Computed values

Q: What does HSE06 on r²SCAN geometries give for a recoiling As atom in InGaAs2 (CuAu-ordered zinc blende structure, bonded to 2 Ga and 2 In, 144-atom cell at 0 K, kicked about 3° off [1-1-1], 66° from pointing at a bonded neighbour, on a line that passes 2.3 Å from the As atom 3.7 Å ahead, one trajectory after a recoil of 10.9 eV) (remark: not checked against measurements)?
A: The potential energy over the perfect crystal's (at the trajectory's highest frame) is 9.62 eV.

Task: estimate the RPBE on r²SCAN geometries result for a recoil event initiated on the selenium sublattice of WSe2 (2H polytype, bonded to 3 W, 150-atom supercell at 0 K, r2SCAN+rVV10 lattice, recoil along [-0.11 -0.89 1 -0.55], 104° off a bond direction, passing 1.2 Å from the Se atom 4.9 Å ahead, single trajectory at 11.9 eV recoil) (remark: not checked against measurements; may be off, as a trajectory didn't conserve energy well).
Answer: potential energy over the perfect crystal's (at the trajectory's highest frame) 9.60 eV

Task: estimate the PBEsol on r²SCAN geometries result for a recoiling N atom in BN (F-43m) (bonded to 4 B, 184-atom cell at 0 K, kicked about 3° off [111], 68° from pointing at a bonded neighbour, on a line that passes 0.2 Å from the B atom 4.7 Å ahead, one trajectory after a recoil of 32.6 eV) (remark: not checked against measurements).
Answer: potential energy over the perfect crystal's (at the trajectory's highest frame) 24.20 eV

Q: What does r²SCAN molecular dynamics give for a recoil event initiated on the hafnium sublattice of HfO2 (m-phase baddeleyite, axes a < b < c, monoclinic angle 99°, bound to 7 O, 192-atom cell, 0 K, struck atom sent about 3° off [-100], 46° away from pointing at a bonded neighbour, impact parameter 0.9 Å relative to the O atom 3.4 Å in front, one simulation at a recoil energy of 46.9 eV)?
A: The potential energy over the perfect crystal's (at 9.21 fs) is 4.21 eV, the potential energy over the perfect crystal's (at 12.42 fs) is 6.42 eV, the potential energy over the perfect crystal's (at 19.13 fs) is 9.11 eV, the potential energy over the perfect crystal's (at 28.17 fs) is 13.67 eV, the potential energy over the perfect crystal's (at 40.76 fs) is 14.96 eV and the potential energy over the perfect crystal's (at 61.93 fs) is 24.41 eV.

Task: estimate the RPBE on r²SCAN geometries result for a recoil event initiated on the oxygen sublattice of Si2N2O (sinoite structure, axes c < b < a, PKA bonded to 2 Si, 200-atom supercell, 0 K, recoil about 3° off the line of one of its bonds, towards that neighbour, 3° from the nearest bond direction, 84° from the c axis, impact parameter 0.1 Å to the Si atom 1.6 Å ahead, single trajectory at 51.4 eV PKA energy) (remark: not checked against measurements; the pseudopotentials are a few % off in the closest collision).
Answer: potential energy over the perfect crystal's (at the trajectory's highest frame) 37.40 eV

Task: estimate the HSE06 on r²SCAN geometries result for a recoil event initiated on the antimony sublattice of AlSb (F-43m) (PKA coordinated by 4 Al, 144-atom supercell, 0 K, recoil direction [-0.2 -1 -0.57], 29° from the direction to a bonded neighbor, impact parameter 1.3 Å with the Al atom 2.3 Å ahead, single trajectory, PKA energy 17.2 eV) (remark: not checked against measurements).
Answer: potential energy over the perfect crystal's (at the trajectory's highest frame) 14.91 eV

Q: What does r²SCAN molecular dynamics give for a recoil event initiated on the sulfur sublattice of MoS2 (2H stacking, CN = 3 (Mo), 150-atom cell, 0 K, cell parameters from r2SCAN+rVV10, launched in the [-0.18 -0.82 1 0.12] direction, 50° off the nearest bond, miss distance 0.8 Å from the Mo atom 3.9 Å in front, one MD trajectory, 24.8 eV PKA)?
A: The potential energy over the perfect crystal's (at 441.32 fs) is 13.51 eV and the potential energy over the perfect crystal's (at 662.51 fs) is 12.43 eV.

Task: estimate the r2SCAN result for a recoil event initiated on the carbon sublattice of SiC (P6_3mc) (4H, [-1 0.52 0.48 0.73] PKA from one of the symmetry-inequivalent sites, CN = 4 (Si), 192-atom box, 0 K, E_PKA = 27.1 eV, 45° off a NN direction, impact parameter b = 0.9 Å for Si at 4.3 Å downrange, single run) (remark: not checked against measurements).
Answer: potential energy over the perfect crystal's (at the trajectory's highest frame) 23.03 eV

Task: estimate the RPBE on r²SCAN geometries result for a recoiling Al atom in AlAs (F-43m) (bonded to 4 As, 144-atom cell at 0 K, kicked about 3° off [111], 3° from pointing at a bonded neighbour, on a line that passes 0.1 Å from the As atom 2.5 Å ahead, one trajectory after a recoil of 24.8 eV) (remark: not checked against measurements).
Answer: potential energy over the perfect crystal's (at the trajectory's highest frame) 18.41 eV

Q: What does r²SCAN molecular dynamics give for a recoil event initiated on the sulfur sublattice of WS2 (2H polytype, bonded to 3 W, 150-atom supercell at 0 K, r2SCAN+rVV10 lattice, recoil along [0.7 0.3 -1 0.48], 31° off a bond direction, passing 0.8 Å from the S atom 4.4 Å ahead, single trajectory at 56.3 eV recoil)?
A: The potential energy over the perfect crystal's (at 3.71 fs) is 5.58 eV, the potential energy over the perfect crystal's (at 5.7 fs) is 14.59 eV, the potential energy over the perfect crystal's (at 7.94 fs) is 23.77 eV, the potential energy over the perfect crystal's (at 12.21 fs) is 22.12 eV, the potential energy over the perfect crystal's (at 17.41 fs) is 17.70 eV and the potential energy over the perfect crystal's (at 26.64 fs) is 24.79 eV.

Q: What does PBEsol on r²SCAN geometries give for a recoil event initiated on the gallium sublattice of GaN (P6_3mc) (B4 (wurtzite) structure, knock-on atom with 4 bonds to N, 192-atom box at 0 K, impulse tilted about 3° from one bond and directed towards its other end, 3° from aiming at a first neighbour, at 108° to the c axis, N atom at forward distance 1.9 Å and lateral offset 0.1 Å, one simulation with 27.1 eV initial kinetic energy) (remark: not checked against measurements)?
A: The potential energy over the perfect crystal's (at the trajectory's highest frame) is 21.05 eV.

Task: estimate the RPBE on r²SCAN geometries result for a recoil event initiated on the aluminum sublattice of AlF3 (176-atom α-AlF3 supercell at 0 K, 6-fold F-coordinated recoil atom, v ∥ [-0.28 1 -0.72 -0.28], 24° to the nearest bond, b = 0.8 Å for the F atom 1.6 Å ahead, one trajectory, T_recoil = 74 eV) (remark: not checked against measurements).
Answer: potential energy over the perfect crystal's (at the trajectory's highest frame) 45.37 eV